{"formula": "film of ZrAl3(001) on Cu(100)", "xc": "r2SCAN+rVV10", "interfacial work of separation [J/m^2]": 3.31, "shortest distance across the interface [angstrom]": 2.41, "contact potential difference [eV]": -0.366}
{"formula": "Pm-3m VRh3(110) on P-3m1 La2O3(0001)", "xc": "r2SCAN+rVV10", "remark": "this method failed a lab check: work of separation", "interfacial work of separation [J/m^2]": 1.78}
{"formula": "film of fcc Co(111) on bcc W(111)", "xc": "r2SCAN+rVV10", "interfacial work of separation [J/m^2]": 5.20, "shortest distance across the interface [angstrom]": 2.60, "contact potential difference [eV]": 0.698}
{"formula": "film of tetragonal GeO2(110) on cubic CdS(110)", "xc": "r2SCAN+rVV10", "interfacial work of separation [J/m^2]": 0.412, "shortest distance across the interface [angstrom]": 2.36, "interfacial dipole energy [eV]": 0.375}
{"formula": "film of MgAl2C2(0001) on Ba3V2O8(0001)", "xc": "r2SCAN+rVV10", "interfacial work of separation [J/m^2]": 0.355, "shortest distance across the interface [angstrom]": 2.06, "interfacial dipole energy [eV]": 3.31}
{"formula": "film of CaH2(011) on ZnSnP2(110)", "xc": "r2SCAN+rVV10", "interfacial work of separation [J/m^2]": 1.20, "shortest distance across the interface [angstrom]": 1.44, "interfacial dipole energy [eV]": -1.49}
{"formula": "film of TiS3(001) on Cu2O(110)", "xc": "r2SCAN+rVV10", "interfacial work of separation [J/m^2]": 0.748, "shortest distance across the interface [angstrom]": 2.14, "interfacial dipole energy [eV]": 0.459}
{"formula": "film of Na(111) on Nb2C(100)", "xc": "r2SCAN+rVV10", "interfacial work of separation [J/m^2]": 1.49, "shortest distance across the interface [angstrom]": 2.56, "contact potential difference [eV]": -0.807}
{"formula": "film of CaNb2O4(100) on CaS(100)", "xc": "r2SCAN+rVV10", "interfacial work of separation [J/m^2]": 0.621, "shortest distance across the interface [angstrom]": 2.82, "interfacial dipole energy [eV]": 1.64}
{"formula": "film of AlN(10-10) on trigonal La2O3(0001), lattice match 2", "xc": "r2SCAN+rVV10", "interfacial work of separation [J/m^2]": 2.09, "shortest distance across the interface [angstrom]": 1.76, "interfacial dipole energy [eV]": 1.15}
{"formula": "ZrN(001) covered by Mg(0001)", "xc": "r2SCAN+rVV10", "interfacial work of separation [J/m^2]": 1.31, "adhesion energy W_ad (capped at twice the metal's surface energy) [J/m^2]": 1.31, "equilibrium wetting angle θ_eq [deg]": 11.2, "equilibrium interface separation d_eq [angstrom]": 2.46}
{"formula": "Im-3m Na(110) on Im-3m W(110)", "xc": "r2SCAN+rVV10", "interfacial work of separation [J/m^2]": 1.43, "shortest distance across the interface [angstrom]": 3.00, "contact potential difference [eV]": -2.08}
{"formula": "Fm-3m Pt(111) on P-6m2 WC(10-10)", "xc": "r2SCAN+rVV10", "interfacial work of separation [J/m^2]": 4.69, "shortest distance across the interface [angstrom]": 1.99, "contact potential difference [eV]": 0.331}
{"formula": "film of Ba2CaWO6(112) on BAs(110)", "xc": "r2SCAN+rVV10", "interfacial work of separation [J/m^2]": 1.70, "shortest distance across the interface [angstrom]": 1.39, "interfacial dipole energy [eV]": -2.11}
{"formula": "Fd-3m C(100) on Pbca HfO2(001)", "xc": "r2SCAN+rVV10", "interfacial work of separation [J/m^2]": 2.52, "shortest distance across the interface [angstrom]": 1.41, "interfacial dipole energy [eV]": 1.07}
{"formula": "film of Ru(10-10) on GeSe(100)", "xc": "r2SCAN+rVV10", "remark": "this method failed a lab check: work of separation", "interfacial work of separation [J/m^2]": 2.61}
{"formula": "film of AlInP2(100) [zincblende (110)] on WSe2(0001), lattice match 2", "xc": "r2SCAN+rVV10", "interfacial work of separation [J/m^2]": 0.278, "shortest distance across the interface [angstrom]": 3.39, "interfacial dipole energy [eV]": 0.143}
{"formula": "film of Ti3Al(10-10) on ZnTe(110)", "xc": "r2SCAN+rVV10", "remark": "this method failed a lab check: work of separation", "interfacial work of separation [J/m^2]": 1.70}
{"formula": "film of cubic ZrO2(110) on KZnF3(110)", "xc": "r2SCAN+rVV10", "interfacial work of separation [J/m^2]": 1.32, "shortest distance across the interface [angstrom]": 1.88, "interfacial dipole energy [eV]": -0.766}
{"formula": "film of Ag(111) on Co2FeAl(111), lattice match 4", "xc": "r2SCAN+rVV10", "interfacial work of separation [J/m^2]": 2.81, "shortest distance across the interface [angstrom]": 2.56, "contact potential difference [eV]": 0.301}
{"formula": "film of YPd3(100) on cubic TaN(100)", "xc": "r2SCAN+rVV10", "interfacial work of separation [J/m^2]": 2.50, "shortest distance across the interface [angstrom]": 2.41, "contact potential difference [eV]": 1.61}
{"formula": "film of Al(100) on Nb2Se9(001)", "xc": "r2SCAN+rVV10", "remark": "this method failed a lab check: work of separation", "interfacial work of separation [J/m^2]": 1.48}
{"formula": "film of Ca(111) on bcc W(110), lattice match 3", "xc": "r2SCAN+rVV10", "interfacial work of separation [J/m^2]": 2.37, "shortest distance across the interface [angstrom]": 2.88, "contact potential difference [eV]": -1.84}
{"formula": "film of tetragonal BaTiO3(100) on Cs2S3(010)", "xc": "r2SCAN+rVV10", "interfacial work of separation [J/m^2]": 0.719, "shortest distance across the interface [angstrom]": 2.64, "interfacial dipole energy [eV]": 2.60}